We ran r2SCAN on Al4GaInN2As4 in No. 12 and found that its energy of formation is -0.19 eV/atom.
When Ag in No. 229 (at 10 GPa) is calculated with HSE06, the calculated band gap is 0.00 eV. As measured, Ag (Fm-3m) at ambient pressure has a band gap of 0 eV (a metal, no gap).
We ran HSE06 on LaCaNaBr6 in No. 143 (on the lattice of NaSrLaBr6) and found that its calculated smallest direct gap is 5.170 eV.
When Hf4Si2GeZn in P-6m2 is calculated with PBEsol+SOC, the volume is 19.2 Å³/atom.
We ran PET-OMat-S (machine-learned potential) on Rb2Sc2Bi2Te in I4/mmm and found that its shear modulus (Hill average) is 10.96 GPa, its Young's modulus (Hill average) is 28.02 GPa, its elastic constant C11 is 71.80 GPa, its elastic constant C12 is 9.80 GPa, its elastic constant C13 is 4.50 GPa and its elastic constant C33 is 28.28 GPa.
When SrAgTeCl in P4/nmm is calculated with PBEsol (remark: without LO-TO splitting), the top optical phonon is 233 cm-1.
When Rb2ZnSnTe4 in I-42m (-1% uniaxial strain along [001]) is calculated with HSE06, the lattice constant a is 8.968 Å, the lattice constant c is 7.186 Å, the density is 4.973 g/cm³, the mean distance to the nearest neighbour is 2.945 Å, the shortest distance from Sn to its first shell of neighbours is 2.761 Å and the longest distance from Sn to its first shell of neighbours is 2.761 Å.
When CoRh in No. 166 is calculated with WC (remark: doubtful: it includes the strain energy of another functional's geometry), the energy of formation is 0.09 eV/atom.
When Sn4LaSr in No. 10 is calculated with LDA (remark: doubtful: it includes the strain energy of another functional's geometry), the energy of formation is -0.54 eV/atom.
When Co4Pd5In in P4/mmm is calculated with MACE-MPA-0 (machine-learned potential), the shear modulus (Hill average) is 69.27 GPa, the Young's modulus (Hill average) is 182.2 GPa, the elastic constant C11 is 258.0 GPa, the elastic constant C12 is 81.34 GPa, the elastic constant C13 is 141.6 GPa and the elastic constant C33 is 239.9 GPa.
When Ti6RuRh in I4/mmm is calculated with PET-OMat-S (machine-learned potential), the shear modulus (Hill average) is 61.77 GPa, the Young's modulus (Hill average) is 161.3 GPa, the elastic constant C11 is 208.1 GPa, the elastic constant C12 is 112.4 GPa, the elastic constant C13 is 103.9 GPa and the elastic constant C33 is 191.7 GPa.
When SnC in P-4m2 is calculated with r2SCAN, the volume is 17.9 Å³/atom.